Relaxed structures from a DFT study of interstitial H in amorphous In-Hf oxide (In:Hf = 5:1)

They can include metastable forms and reference structures, such as a clean host or a free molecule. Learned potentials proposed many of the starting structures, and made any amorphous part.

A periodic cell (HHf10In50O95, charge +1), relaxed in HSE06:
156
Lattice="12.5907 0 0 0 12.5907 0 0 0 12.5907" pbc="T T T"
O 7.277 3.846 0.042
In 9.479 3.927 0.011
O 9.757 11.682 0.01
In 8.371 7.82 0.062
O 9.47 6.041 0.198
In 2.399 9.759 0.284
In 6.975 1.552 0.539
O 6.378 7.122 0.504
In 11.203 10.263 0.548
In 10.47 0.913 0.677
O 2.175 2.092 0.834
O 4.987 2.239 0.893
O 2.203 7.727 0.855
O 6.579 12.185 0.916
Hf 1.013 0.434 1.016
O 1.127 5.261 1.076
In 3.107 5.915 1.25
In 8.104 10.895 1.151
Hf 0.22 7.36 1.305
In 5.786 4.146 1.499
In 4.974 11.101 1.662
O 0.003 11.389 1.734
O 12.043 1.637 1.888
In 12.253 3.913 1.986
O 9.844 3.807 2.128
O 11.485 8.786 2.159
O 3.197 10.129 2.201
O 3.693 4.168 2.348
O 8.489 7.594 2.279
O 9.215 0.98 2.383
O 6.436 9.707 2.387
O 11.661 5.985 2.524
O 9.584 10.649 2.549
In 3.394 2.024 2.565
O 6.993 2.463 2.56
In 6.227 7.519 2.577
In 9.608 5.857 2.682
O 4.486 0.143 2.93
O 4.105 6.931 2.87
O 6.309 5.385 3.091
O 1.804 0.557 3.191
O 1.039 7.671 3.296
In 9.736 8.825 3.519
In 12.546 10.251 3.472
Hf 8.796 2.66 3.555
In 2.97 8.538 3.602
O 0.647 3.255 3.716
In 12.424 1.224 3.955
In 9.471 12.201 3.999
In 6.079 1.111 4.097
In 4.133 4.973 4.144
O 7.356 12.068 4.055
O 4.412 2.669 4.394
O 8.819 4.669 4.377
In 3.182 11.769 4.357
O 1.749 10.152 4.489
In 6.675 10.179 4.498
O 11.668 11.903 4.502
O 10.283 1.752 4.645
O 9.955 7.03 4.686
In 12.188 7.044 4.689
O 6.427 7.771 4.66
O 4.571 10.045 4.771
O 11.461 9.221 5.008
In 7.089 5.758 5.078
O 8.59 9.566 5.08
O 7.585 2.201 5.199
O 2.383 5.005 5.281
O 11.823 5.029 5.383
O 4.818 0.23 5.645
Hf 0.794 3.826 5.641
O 3.193 7.906 5.666
O 5.157 5.476 5.813
O 0.016 1.856 6.005
O 9.519 11.944 6.101
In 9.901 4.997 6.226
In 5.189 8.418 6.332
In 4.123 2.111 6.379
O 2.479 11.865 6.449
O 0.679 7.459 6.5
In 9.176 8.179 6.533
In 1.958 9.507 6.47
In 11.218 10.751 6.492
In 10.59 1.278 6.705
O 6.405 10.49 6.818
O 2.196 2.648 6.938
O 7.711 4.793 6.914
In 2.664 6.297 6.944
O 7.261 7.627 7.148
In 7.738 2.627 7.244
In 1.277 0.719 7.397
O 10.09 3.261 7.427
O 10.465 6.675 7.377
Hf 4.666 11.669 7.387
O 5.596 2.892 7.614
O 0.836 4.998 7.571
O 0.296 9.99 7.63
Hf 8.057 11.541 7.552
O 3.704 9.797 7.654
In 5.55 5.002 7.75
O 9.585 9.86 7.809
O 11.842 12.489 7.766
O 8.819 0.865 7.896
O 4.559 7.19 7.943
O 6.392 0.123 8.075
O 3.873 0.892 8.137
Hf 12.386 6.718 8.197
H 0.481 10.747 8.2
O 3.478 4.886 8.454
In 1.789 3.606 8.828
O 0.219 2.255 9.142
O 1.494 7.589 9.06
In 6.968 7.572 9.133
In 3.543 8.522 9.341
Hf 5.373 1.484 9.442
O 7.41 2.5 9.381
In 10.902 3.368 9.386
O 1.446 12.389 9.409
O 11.376 7.992 9.575
O 8.282 11.222 9.635
O 4.677 11.51 9.586
O 11.908 5.207 9.747
O 6.21 5.689 9.651
Hf 12.105 0.174 10.015
O 10.508 1.386 10.003
O 5.769 9.021 9.962
In 9.828 9.607 9.993
In 8.546 0.867 10.162
O 11.642 10.794 10.232
O 8.637 7.658 10.315
O 5.08 3.342 10.421
In 0.403 8.987 10.44
O 9.357 4.455 10.484
In 4.105 5.344 10.47
In 7.185 4.128 10.593
O 2.34 9.856 10.559
Hf 2.978 11.912 10.581
O 3.76 1.145 10.799
O 2.206 4.125 10.839
In 6.392 10.998 10.753
O 6.598 0.54 10.941
In 10.412 6.495 10.871
O 3.853 7.305 11.014
In 0.443 4.874 11.662
O 12.33 0.509 12.008
In 3.591 2.801 12.032
O 12.199 6.736 12.019
In 5.342 8.429 11.964
O 10.056 8.929 12.019
O 8.905 1.828 12.207
O 7.285 9.689 12.196
O 4.495 10.301 12.297
O 11.593 3.662 12.527
O 4.34 4.889 12.53
O 0.369 9.242 12.527
O 2.282 11.895 12.491

A periodic cell (HHf10In50O95, charge +1), relaxed in r2SCAN:
156
Lattice="12.5907 0 0 0 12.5907 0 0 0 12.5907" pbc="T T T"
O 7.229 3.827 0.031
In 8.298 7.829 0.105
O 9.676 11.617 0.08
O 9.346 6.004 0.285
In 2.238 9.789 0.31
In 6.892 1.553 0.468
O 6.316 7.025 0.532
In 11.189 10.226 0.49
In 10.444 0.874 0.663
O 6.454 12.122 0.744
O 2.102 2.13 0.829
O 4.918 2.234 0.929
Hf 0.997 0.42 1.017
O 2.127 7.785 1.006
O 1.09 5.251 1.105
In 3.058 5.922 1.306
Hf 0.125 7.335 1.283
In 8.036 10.994 1.395
In 5.766 4.161 1.522
In 4.884 11.085 1.688
O 0.099 11.257 1.704
O 12.01 1.582 1.909
In 12.232 3.856 2.008
O 9.86 3.748 2.108
O 11.416 8.738 2.12
O 8.403 7.615 2.309
O 9.186 0.911 2.374
O 3.677 4.185 2.395
O 3.083 10.193 2.435
O 6.993 2.46 2.518
O 6.291 9.712 2.498
In 3.327 2.043 2.587
In 9.498 5.814 2.597
O 11.579 5.951 2.557
In 6.147 7.52 2.577
O 9.663 10.636 2.609
O 4.05 6.943 2.94
O 4.45 0.116 2.988
O 1.756 0.518 3.084
O 6.243 5.375 3.184
O 0.88 7.632 3.325
Hf 8.817 2.612 3.52
In 12.46 10.181 3.502
In 2.753 8.429 3.611
In 9.666 8.799 3.558
O 0.727 3.214 3.709
O 7.381 11.981 3.758
In 6.117 1.092 4.009
In 12.45 1.197 3.975
In 9.513 12.176 4.062
In 4.182 4.904 4.236
In 3.003 11.64 4.213
O 8.762 4.627 4.335
O 4.396 2.626 4.412
O 10.315 1.717 4.613
In 12.01 6.884 4.612
O 6.45 7.837 4.61
In 6.662 10.214 4.589
O 11.713 11.877 4.553
O 9.812 6.978 4.731
O 1.627 10.055 4.679
In 7.137 5.839 5.147
O 11.358 9.183 5.068
O 8.568 9.601 5.133
O 7.664 2.069 5.154
O 11.738 4.878 5.343
O 2.388 4.979 5.31
O 4.648 10.236 5.314
O 5.3 0.257 5.743
Hf 0.783 3.801 5.667
O 3.113 7.871 5.722
O 5.126 5.699 5.91
O 12.589 1.878 6.012
O 2.625 12.566 6.038
In 9.829 4.918 6.225
In 5.171 8.224 6.194
O 9.537 11.922 6.157
In 3.958 1.827 6.31
O 0.465 7.28 6.378
In 9.236 8.188 6.562
In 1.58 9.105 6.57
In 11.288 10.748 6.633
In 10.568 1.3 6.7
O 7.627 4.613 6.876
O 2.182 2.668 7.034
In 2.598 6.242 7.011
O 7.363 7.409 7.039
O 6.559 10.379 7.063
In 7.619 2.454 7.204
Hf 4.879 11.634 7.231
In 1.225 0.722 7.401
O 10.092 3.245 7.448
O 10.437 6.579 7.417
O 5.46 2.744 7.558
O 0.781 4.942 7.593
In 5.567 4.822 7.739
Hf 8.135 11.503 7.684
O 0.243 9.979 7.824
O 3.21 10.199 7.768
O 11.809 12.566 7.803
O 9.572 9.838 7.899
O 8.857 0.858 7.96
O 4.725 7.52 8.055
O 6.46 0.105 8.167
O 3.889 0.67 8.169
Hf 12.314 6.674 8.208
H 2.533 10.747 8.205
O 3.517 4.966 8.451
O 1.701 7.594 8.609
In 1.806 3.604 8.873
In 6.835 7.642 9.014
O 0.203 2.286 9.229
O 7.363 2.545 9.336
Hf 5.329 1.46 9.435
In 10.886 3.419 9.388
In 3.548 8.605 9.39
O 1.431 12.404 9.395
O 6.171 5.711 9.595
O 11.466 7.996 9.58
O 11.904 5.245 9.775
O 8.285 11.261 9.777
O 4.763 11.546 9.8
Hf 12.081 0.267 10.005
In 0.333 9.431 10.033
O 10.49 1.469 10.07
O 5.772 9.078 10.087
In 9.716 9.607 10.07
In 8.524 0.933 10.173
O 8.551 7.681 10.247
O 11.432 10.937 10.266
O 5.058 3.376 10.408
O 9.338 4.515 10.495
In 4.12 5.385 10.485
O 2.312 9.935 10.479
In 7.163 4.172 10.574
Hf 2.995 11.996 10.572
O 3.652 1.269 10.744
O 2.201 4.192 10.851
In 10.35 6.576 10.898
O 6.574 0.668 10.982
In 6.434 11.061 10.972
O 3.742 7.323 11.051
In 0.396 4.824 11.683
O 12.298 0.468 12.024
In 5.291 8.377 12.015
O 10.047 8.798 12.008
In 3.55 2.859 12.056
O 12.03 6.598 12.143
O 8.877 1.814 12.221
O 0.305 9.222 12.305
O 7.254 9.681 12.393
O 11.574 3.574 12.531
O 4.324 10.133 12.477
O 2.335 11.931 12.5
In 9.459 3.894 12.583
O 4.311 4.92 12.565

A periodic cell (HHf10In50O95, charge +1), relaxed in HSE06:
156
Lattice="12.5907 0 0 0 12.5907 0 0 0 12.5907" pbc="T T T"
O 7.209 3.838 0.032
In 9.427 3.928 0.009
In 8.303 7.853 0.111
O 9.729 11.626 0.113
O 9.349 6.041 0.243
In 2.253 9.801 0.311
In 6.894 1.55 0.491
O 6.329 7.083 0.539
In 11.24 10.231 0.453
In 10.434 0.896 0.681
O 2.135 2.118 0.815
O 4.923 2.243 0.919
O 6.492 12.153 0.873
Hf 0.997 0.438 0.988
O 2.127 7.801 1.027
O 1.099 5.246 1.093
In 3.051 5.915 1.334
Hf 0.133 7.317 1.303
In 8.079 10.99 1.357
In 5.758 4.156 1.53
In 4.928 11.052 1.714
O 0.107 11.282 1.685
O 12.01 1.609 1.89
In 12.219 3.882 2.002
O 9.785 3.796 2.124
O 11.484 8.78 2.127
O 8.428 7.622 2.308
O 9.195 0.944 2.404
O 3.681 4.173 2.409
O 3.098 10.2 2.439
O 6.965 2.449 2.535
O 11.564 5.94 2.522
O 6.317 9.694 2.533
In 3.356 2.02 2.566
In 9.496 5.839 2.645
In 6.16 7.505 2.594
O 9.643 10.651 2.636
O 4.059 6.951 2.926
O 4.446 0.093 2.997
O 1.749 0.543 3.055
O 6.239 5.359 3.192
O 0.922 7.477 3.322
Hf 8.781 2.635 3.538
In 12.436 10.268 3.497
In 2.725 8.412 3.558
In 9.701 8.818 3.554
O 0.667 3.244 3.716
O 7.39 11.99 3.871
In 6.103 1.065 4.031
In 12.436 1.241 3.953
In 9.506 12.205 4.071
In 2.962 11.655 4.177
In 4.174 4.846 4.256
O 4.356 2.59 4.427
O 8.758 4.665 4.4
O 11.702 11.947 4.519
O 10.279 1.757 4.639
In 12.031 6.855 4.608
O 6.445 7.792 4.631
O 1.62 10.036 4.631
In 6.697 10.191 4.61
O 9.896 7.012 4.674
O 11.389 9.257 5.063
O 8.584 9.553 5.132
O 7.612 2.095 5.156
In 7.106 5.811 5.199
O 2.387 4.935 5.335
O 11.729 4.88 5.366
O 4.702 10.199 5.356
Hf 0.759 3.791 5.687
O 3.071 7.841 5.691
O 5.27 0.238 5.763
O 5.101 5.653 5.923
O 2.554 0.007 5.971
O 12.58 1.878 6.002
In 5.107 8.192 6.139
O 9.568 11.921 6.16
In 3.916 1.778 6.324
In 9.826 4.902 6.262
O 0.432 7.292 6.38
In 1.565 9.093 6.53
In 9.252 8.18 6.555
In 11.295 10.757 6.642
In 10.561 1.328 6.702
O 7.583 4.557 6.913
In 2.572 6.221 7.002
O 7.433 7.335 7.036
O 2.156 2.632 7.084
O 6.633 10.393 7.069
In 7.551 2.42 7.203
Hf 4.932 11.588 7.241
In 1.198 0.69 7.373
O 10.438 6.58 7.4
O 10.144 3.264 7.471
O 5.408 2.708 7.577
O 0.773 4.942 7.604
O 3.23 10.178 7.725
Hf 8.18 11.514 7.684
O 11.796 0.001 7.8
In 5.533 4.779 7.758
O 0.291 10.026 7.795
O 8.843 0.891 7.93
O 9.607 9.836 7.885
O 4.776 7.548 8.027
O 6.478 0.094 8.182
O 3.888 0.595 8.172
Hf 12.308 6.678 8.211
H 2.546 10.701 8.166
O 3.5 4.977 8.461
O 1.722 7.577 8.563
In 1.777 3.601 8.887
In 6.859 7.604 8.988
O 0.16 2.333 9.303
In 3.55 8.577 9.347
Hf 5.324 1.421 9.442
O 7.322 2.52 9.35
In 10.856 3.432 9.421
O 1.411 12.45 9.381
O 6.162 5.691 9.591
O 11.501 8.023 9.569
O 11.867 5.269 9.787
O 8.329 11.266 9.77
O 4.78 11.522 9.803
Hf 12.068 0.307 10.007
In 0.35 9.477 10.009
In 9.749 9.6 10.05
O 10.45 1.468 10.063
O 5.821 9.044 10.082
In 8.503 0.942 10.179
O 8.586 7.697 10.215
O 11.443 10.954 10.25
O 5.04 3.37 10.415
O 2.341 9.938 10.405
O 9.306 4.493 10.51
In 4.109 5.375 10.494
Hf 2.989 11.995 10.521
In 7.146 4.154 10.575
O 3.667 1.254 10.746
O 2.184 4.194 10.852
In 10.361 6.598 10.918
In 6.474 11.018 10.898
O 6.584 0.619 11.008
O 3.762 7.322 11.01
In 0.384 4.836 11.683
O 12.276 0.507 12.02
In 3.561 2.855 12.044
In 5.282 8.374 11.992
O 10.046 8.826 12.006
O 12.06 6.627 12.135
O 8.867 1.828 12.246
O 0.345 9.269 12.252
O 7.268 9.718 12.384
O 2.297 11.921 12.438
O 4.327 10.105 12.517
O 11.546 3.629 12.554
O 4.293 4.931 12.577

A periodic cell (HHf10In50O95, charge +1), relaxed in r2SCAN:
156
Lattice="12.5907 0 0 0 12.5907 0 0 0 12.5907" pbc="T T T"
O 7.239 3.821 0.039
O 9.657 11.612 0.044
In 8.286 7.808 0.096
O 9.326 5.969 0.297
In 2.231 9.753 0.293
In 6.891 1.56 0.476
O 6.303 7.04 0.518
In 11.146 10.22 0.524
In 10.414 0.857 0.683
O 6.429 12.154 0.788
O 2.094 2.096 0.854
O 2.105 7.731 0.887
Hf 0.947 0.401 1.039
O 4.923 2.255 0.956
O 1.037 5.254 1.14
Hf 0.104 7.364 1.244
In 3.023 5.905 1.308
In 8.006 10.969 1.311
In 5.77 4.189 1.521
In 4.841 11.128 1.694
O 0.03 11.27 1.757
O 11.982 1.565 1.935
In 12.204 3.843 2.019
O 9.911 3.689 2.076
O 11.35 8.719 2.104
O 8.374 7.578 2.307
O 9.157 0.854 2.372
O 3.678 4.183 2.426
O 6.282 9.712 2.385
O 3.035 10.191 2.392
O 7.013 2.495 2.513
In 3.312 2.052 2.604
In 9.454 5.748 2.567
O 11.535 6.026 2.646
In 6.109 7.528 2.576
O 9.562 10.572 2.595
O 4.017 6.944 2.906
O 4.415 0.152 3.027
O 1.709 0.528 3.131
O 6.283 5.43 3.168
O 0.912 7.796 3.266
Hf 8.834 2.582 3.532
In 12.457 10.056 3.501
In 9.596 8.73 3.577
O 0.688 3.211 3.722
In 2.829 8.48 3.677
O 7.314 12.016 3.809
In 12.39 1.146 3.998
In 6.119 1.164 3.985
In 9.449 12.096 4.068
In 4.206 4.945 4.235
In 2.896 11.655 4.203
O 8.809 4.527 4.277
O 4.412 2.594 4.441
In 6.643 10.168 4.471
O 10.309 1.624 4.611
In 12.156 6.921 4.615
O 6.262 7.98 4.632
O 11.682 11.737 4.591
O 1.592 10.071 4.737
O 9.253 6.906 4.911
O 11.263 8.931 4.992
In 7.198 6.011 5.138
O 8.552 9.678 5.135
O 4.601 10.457 5.063
O 7.663 2.077 5.168
O 2.392 5.007 5.309
O 11.755 4.963 5.329
H 5.064 11.97 5.306
Hf 0.784 3.821 5.659
O 3.215 7.936 5.715
O 5.367 0.195 5.816
O 5.199 5.658 5.854
O 12.575 1.869 6.009
In 9.822 5 6.175
O 9.523 11.917 6.179
O 2.712 12.511 6.15
In 3.977 1.864 6.353
O 0.622 7.326 6.378
In 5.181 8.487 6.395
In 9.183 8.228 6.607
In 11.267 10.738 6.632
In 10.542 1.279 6.715
In 1.735 9.221 6.685
O 7.672 4.732 6.879
O 2.165 2.675 7.002
In 2.666 6.3 7.008
O 7.266 7.554 7.089
O 6.395 10.374 7.069
In 7.686 2.588 7.203
In 1.217 0.732 7.416
O 10.053 3.264 7.394
O 10.495 6.65 7.379
O 5.514 2.789 7.547
Hf 4.698 11.607 7.541
O 0.766 4.963 7.568
Hf 8.04 11.506 7.646
In 5.564 4.9 7.715
O 3.488 9.95 7.711
O 0.163 9.892 7.798
O 11.812 12.555 7.806
O 8.778 0.86 7.924
O 9.526 9.869 7.908
O 4.66 7.336 8.055
O 3.879 0.806 8.233
Hf 12.358 6.718 8.185
O 6.403 0.064 8.277
O 3.495 4.924 8.453
O 1.677 7.61 8.69
In 1.778 3.634 8.851
In 6.829 7.601 9.075
O 0.183 2.305 9.19
In 10.889 3.443 9.335
O 7.374 2.564 9.356
In 3.555 8.611 9.388
O 1.41 12.476 9.449
Hf 5.36 1.542 9.471
O 6.168 5.684 9.622
O 11.436 7.999 9.595
O 8.257 11.251 9.741
O 4.646 11.423 9.708
O 11.919 5.259 9.757
Hf 12.051 0.27 10.015
O 10.467 1.483 10.008
In 0.32 9.408 10.035
O 5.753 9.065 10.06
In 9.704 9.614 10.077
In 8.512 0.91 10.153
O 8.547 7.651 10.272
O 11.431 10.936 10.264
O 5.046 3.383 10.439
O 9.354 4.52 10.48
In 4.1 5.386 10.488
O 2.272 9.915 10.53
In 7.18 4.186 10.597
Hf 2.936 11.965 10.599
O 3.762 1.171 10.845
O 2.194 4.159 10.86
In 10.349 6.561 10.872
In 6.389 11.055 10.895
O 6.564 0.637 10.981
O 3.766 7.33 11.051
In 0.393 4.818 11.681
O 12.259 0.482 12.037
In 5.28 8.416 12.026
O 10.017 8.802 12.015
In 3.543 2.829 12.071
O 11.992 6.57 12.149
O 8.87 1.799 12.2
O 7.239 9.684 12.308
O 0.259 9.199 12.361
O 4.325 10.204 12.434
O 11.594 3.55 12.52
O 2.259 11.903 12.517
In 9.485 3.866 12.559
O 4.286 4.906 12.575

A periodic cell (HHf10In50O95, charge +1), relaxed in HSE06:
156
Lattice="12.5907 0 0 0 12.5907 0 0 0 12.5907" pbc="T T T"
O 7.233 3.821 0.035
In 8.291 7.826 0.089
O 9.708 11.612 0.077
O 9.317 5.981 0.274
In 2.241 9.755 0.298
In 6.904 1.556 0.493
O 6.315 7.107 0.515
In 11.189 10.216 0.498
In 10.414 0.866 0.701
O 2.134 2.072 0.854
O 4.937 2.26 0.947
O 2.118 7.729 0.881
O 6.473 12.191 0.928
Hf 0.948 0.41 1.035
O 1.036 5.253 1.138
In 3.017 5.893 1.319
Hf 0.117 7.366 1.25
In 8.038 10.955 1.26
In 5.769 4.18 1.522
In 4.872 11.113 1.707
O 0.035 11.281 1.748
O 11.988 1.572 1.932
In 12.183 3.87 2.024
O 9.891 3.702 2.068
O 11.386 8.754 2.1
O 8.399 7.58 2.305
O 9.17 0.866 2.393
O 3.687 4.17 2.434
O 6.303 9.709 2.403
O 3.062 10.184 2.404
O 7.006 2.491 2.524
In 3.344 2.026 2.595
In 9.45 5.753 2.55
O 11.515 6.039 2.643
In 6.113 7.531 2.579
O 9.511 10.567 2.628
O 4.022 6.934 2.896
O 4.422 0.138 3.038
O 1.711 0.538 3.132
O 6.299 5.438 3.134
O 0.94 7.713 3.253
Hf 8.825 2.592 3.539
In 12.436 10.095 3.494
In 9.588 8.732 3.594
O 0.624 3.24 3.736
In 2.819 8.461 3.652
In 6.12 1.166 4.004
In 12.383 1.165 3.993
O 7.321 12.041 3.951
In 9.442 12.107 4.074
In 4.182 4.928 4.239
In 2.901 11.649 4.199
O 8.827 4.543 4.271
O 4.389 2.572 4.453
In 6.65 10.165 4.478
O 10.298 1.63 4.625
In 12.17 6.933 4.613
O 6.255 7.971 4.637
O 11.68 11.756 4.586
O 1.584 10.06 4.699
O 9.212 6.909 4.941
O 11.274 8.924 4.948
In 7.195 5.986 5.114
O 4.62 10.477 5.098
O 7.644 2.123 5.167
O 8.543 9.657 5.157
O 2.398 4.989 5.348
H 5.072 11.992 5.321
O 11.757 5.002 5.353
Hf 0.767 3.829 5.676
O 3.206 7.932 5.688
O 5.354 0.211 5.84
O 5.223 5.608 5.825
O 12.572 1.875 6.002
O 2.691 12.511 6.134
In 9.817 5.017 6.178
O 9.55 11.907 6.183
In 3.963 1.854 6.368
O 0.619 7.333 6.386
In 5.17 8.474 6.388
In 9.139 8.218 6.623
In 1.74 9.222 6.649
In 11.272 10.749 6.632
In 10.534 1.294 6.716
O 7.67 4.736 6.878
O 2.149 2.652 7.033
In 2.657 6.31 7.023
O 7.232 7.561 7.122
O 6.412 10.37 7.077
In 7.671 2.607 7.198
In 1.206 0.712 7.388
O 10.064 3.281 7.393
O 10.479 6.664 7.386
Hf 4.717 11.581 7.533
O 5.505 2.788 7.556
O 0.758 4.963 7.584
Hf 8.056 11.503 7.627
In 5.538 4.897 7.704
O 3.493 9.926 7.691
O 0.188 9.923 7.758
O 11.811 12.58 7.8
O 8.751 0.878 7.885
O 9.541 9.859 7.897
O 4.603 7.302 8.01
O 3.902 0.778 8.232
Hf 12.345 6.719 8.183
O 6.41 0.027 8.309
O 3.481 4.912 8.463
O 1.657 7.608 8.696
In 1.759 3.631 8.86
In 6.854 7.562 9.099
O 0.151 2.341 9.24
In 10.864 3.45 9.339
O 7.36 2.547 9.363
In 3.543 8.588 9.363
O 1.409 12.511 9.435
Hf 5.366 1.52 9.475
O 6.162 5.659 9.607
O 11.446 8.017 9.597
O 8.301 11.25 9.718
O 4.637 11.387 9.707
O 11.886 5.271 9.764
Hf 12.052 0.301 10.016
O 10.441 1.477 9.986
O 5.765 9.031 10.034
In 0.339 9.419 10.008
In 8.501 0.909 10.143
In 9.747 9.608 10.055
O 8.57 7.648 10.275
O 11.461 10.941 10.252
O 5.042 3.371 10.45
O 9.334 4.503 10.487
In 4.09 5.367 10.49
O 2.282 9.912 10.499
In 7.166 4.167 10.597
Hf 2.929 11.962 10.58
O 3.779 1.154 10.847
In 6.422 11.023 10.784
O 2.179 4.154 10.865
In 10.355 6.559 10.882
O 6.579 0.59 10.998
O 3.797 7.32 11.016
In 0.385 4.822 11.685
O 12.252 0.511 12.034
In 5.27 8.433 12.005
O 10.003 8.835 12.012
In 3.555 2.817 12.066
O 8.873 1.797 12.212
O 11.997 6.576 12.15
O 0.286 9.201 12.347
O 7.229 9.722 12.273
O 11.583 3.584 12.539
O 4.315 10.188 12.468
O 2.228 11.889 12.486
In 9.474 3.871 12.557
O 4.274 4.906 12.581

A periodic cell (HHf10In50O95, charge -1), relaxed in r2SCAN:
156
Lattice="12.5907 0 0 0 12.5907 0 0 0 12.5907" pbc="T T T"
O 9.695 11.639 0.011
O 7.239 3.794 0.066
In 8.282 7.763 0.081
O 9.316 5.925 0.278
In 2.259 9.716 0.251
In 6.9 1.558 0.544
O 6.28 7.118 0.496
In 11.142 10.232 0.638
O 2.091 7.656 0.664
In 10.409 0.849 0.772
O 2.11 2.082 0.871
O 4.916 2.252 0.94
O 6.512 12.169 0.857
Hf 0.978 0.377 1.107
O 1.065 5.197 1.113
In 8.041 10.879 1.192
In 3.036 5.928 1.282
Hf 0.153 7.322 1.281
In 5.755 4.162 1.54
In 4.875 11.136 1.639
O 0.09 11.254 1.759
O 12.011 1.595 1.933
In 12.203 3.847 2.003
O 9.867 3.623 2.078
O 11.493 8.715 2.136
O 3.199 9.991 2.1
O 8.41 7.527 2.281
O 6.38 9.739 2.339
O 3.662 4.202 2.396
O 9.16 0.813 2.461
O 9.556 10.497 2.511
In 3.325 2.061 2.612
O 6.954 2.434 2.581
In 9.458 5.683 2.565
O 11.539 5.978 2.606
In 6.146 7.549 2.564
O 4.424 0.153 2.942
O 4.071 6.939 2.871
O 6.348 5.439 3.094
O 1.171 7.511 3.186
O 1.767 0.544 3.254
In 9.642 8.662 3.532
Hf 8.785 2.539 3.6
In 12.423 10.163 3.588
O 0.654 3.227 3.736
In 2.99 8.561 3.687
In 12.352 1.199 4.006
In 6.023 1.107 4.121
In 9.423 11.967 4.12
O 7.305 12.053 4.107
In 4.144 5.025 4.192
O 8.823 4.5 4.294
O 11.523 11.901 4.25
O 4.404 2.709 4.417
In 3.105 11.785 4.423
O 1.708 10.097 4.492
In 6.608 10.157 4.492
In 12.343 6.902 4.577
O 6.309 7.949 4.63
O 10.28 1.744 4.708
O 4.479 10.104 4.723
O 11.304 8.752 4.832
O 9.175 6.883 4.927
In 7.216 5.949 5.071
O 8.614 9.717 5.052
O 7.562 2.114 5.244
O 2.366 4.997 5.318
O 11.757 4.998 5.291
O 4.721 0.257 5.666
Hf 0.754 3.819 5.674
O 3.183 7.923 5.749
O 5.249 5.602 5.779
H 0.048 10.715 6.013
O 0.017 1.817 6.056
In 9.863 5.07 6.195
O 9.633 11.88 6.278
In 4.089 2.174 6.406
O 0.681 7.439 6.397
In 5.148 8.464 6.382
O 2.429 11.831 6.54
In 9.191 8.267 6.552
In 1.741 9.543 6.59
In 10.582 1.253 6.745
O 6.344 10.528 6.831
O 7.718 4.819 6.918
O 2.155 2.689 6.967
In 2.584 6.332 7.009
O 7.265 7.71 7.131
In 11.331 10.683 7.176
In 7.738 2.665 7.259
O 10.076 3.288 7.403
O 10.527 6.744 7.369
Hf 4.603 11.686 7.418
In 1.307 0.738 7.527
O 0.689 5.006 7.525
O 5.583 2.938 7.627
Hf 8.012 11.579 7.587
In 5.58 5.066 7.721
O 3.66 9.805 7.661
O 11.856 0.011 7.961
O 6.353 0.192 8.045
O 8.802 0.886 7.952
O 4.744 7.221 8.04
O 9.507 9.846 7.976
O 0.237 9.371 8.126
O 3.795 0.949 8.152
Hf 12.404 6.939 8.212
O 3.498 4.891 8.419
In 1.737 3.724 8.823
O 1.795 7.277 8.863
In 6.85 7.62 9.105
O 0.231 2.311 9.217
In 10.915 3.464 9.334
In 3.523 8.511 9.34
Hf 5.33 1.524 9.448
O 7.386 2.535 9.398
O 4.653 11.594 9.566
O 1.431 12.431 9.578
O 6.194 5.701 9.687
O 11.341 7.991 9.727
O 8.189 11.283 9.68
O 11.924 5.281 9.765
O 5.724 9.119 9.97
Hf 12.078 0.305 10.108
O 10.487 1.525 10.073
In 8.533 0.905 10.192
In 9.638 9.629 10.173
O 11.381 10.968 10.211
In 0.269 9.389 10.255
O 5.036 3.357 10.442
O 8.528 7.643 10.355
O 9.336 4.491 10.477
In 4.086 5.374 10.47
In 7.146 4.154 10.625
O 2.319 9.855 10.561
Hf 2.997 11.913 10.678
In 6.313 11.077 10.839
O 3.751 1.157 10.853
O 2.194 4.167 10.851
In 10.341 6.488 10.878
O 6.547 0.619 10.957
O 3.863 7.333 11.04
In 0.398 4.852 11.671
In 5.303 8.508 11.973
O 12.277 0.46 12.117
In 3.531 2.829 12.065
O 9.976 8.871 12.118
O 8.866 1.763 12.246
O 11.974 6.583 12.184
O 7.262 9.679 12.186
O 4.479 10.445 12.192
O 0.246 9.253 12.379
O 11.591 3.567 12.502
In 9.485 3.825 12.556
O 4.299 4.899 12.557
O 2.277 11.888 12.572
